LiPSe2 [C2/m]
functional: MACE-MPA-0 (machine-learned potential)
atomic volume: 23.4 Å3/atom

Ga2AlN3 [I-4m2]
functional: MACE-MPA-0 (machine-learned potential)
lowest optical-branch frequency at the BZ center (negative for an imaginary mode): 163.9 1/cm

Sn4S5SeTe2 [Cm], (010) plane strained biaxially by +4.5%, remaining dimensions unchanged
functional: r²SCAN
remark: doubtful: the average over energy may be far from the value at the Fermi level itself, and can even change the other way
electronic density of states near the Fermi level (within about 0.4 eV): 0.148 states/eV per atom

TaZr2C2N [P3m1]
functional: PBE
computed band gap: 0.00 eV

ordered Sc0.5In0.5N [R-3m], +1% (0001) biaxial strain
functional: PBE
lowest optical-branch frequency at the BZ center (negative for an imaginary mode): 95.07 1/cm
⟨ε∞⟩: 10.09
long-wavelength refractive index n∞ averaged over polarisation directions: 3.177

CuFe5Se6 [P-3m1], [11-20] axis strained uniaxially by -2%
functional: PBEsol
electronic density of states near the Fermi level (within about 0.4 eV): 0.966 states/eV per atom
spin polarization near EF: -29.78 %
largest local magnetic moment (spin contribution): 2.054 Bohr magnetons
energy difference ΔE with respect to the unstrained lattice: 3.524 meV atom⁻¹
uniaxial stress (+ tensile, − compressive): -3.203 GPa

MnGeSe3 [R3]
functional: r²SCAN
remark: not the ground state
magnetic moment per atom: 0.00 μB/atom

Ru2CoNiAl4 [R-3m]
functional: PBE
atomic volume: 12.7 Å3/atom

2H-ScCuO2 [P63/mmc], +2.4% biaxial strain in the (10-10) plane, other dimensions held
functional: PBEsol
remark: without LO-TO splitting
top zone-centre optical mode: 677 1/cm

tungsten disulfide [P6_3/mmc], +1.2% (0001) biaxial strain
functional: optB88-vdW
energy difference ΔE with respect to the unstrained lattice: 4.719 meV atom⁻¹
mean in-plane normal stress in the tension-positive convention: 3.351 GPa

Ge2Si [P3m1], +1.5% uniaxial deformation along [11-20], cell otherwise fixed
functional: HSE06@PBE
remark: doubtful: the k-points may have missed a band edge, or a crossing of bands
computed band gap: 0.90 eV

ordered Hf0.5Ti0.5Si2 [Amm2], [100] axis strained uniaxially by -0.75%
functional: PBEsol
maximum distance from Si to its first-shell neighbors: 2.780 Å
mean lateral strain ε_lat: 0.221 %

Ba2ZnBi2 [Ibam]
functional: PBEsol
formation energy: -0.78 eV atom⁻¹

Ga8N5P3 [P3m1]
functional: r²SCAN
calculated density: 5.189 g/cm^3
average nearest-neighbor distance ⟨dNN⟩: 2.048 Å
lattice constant a: 3.433 Å
c lattice constant: 22.59 Å
d_avg (Ga site to first-shell neighbours): 2.094 Å

Li2PbNb2O7 [I4/mmm]
functional: PBEsol
lattice constant a: 3.960 Å
c lattice constant: 17.98 Å
calculated density: 6.113 g/cm^3
average nearest-neighbor distance ⟨dNN⟩: 2.031 Å

SnSi2O6 [C2/c]
functional: HSE06@PBE
computed lowest direct bandgap: 5.218 eV